[HSE06] Pb4SnSSe4(1 0 0) surface (I4/m), 14.3 Å thick film: electron affinity = 3.77 eV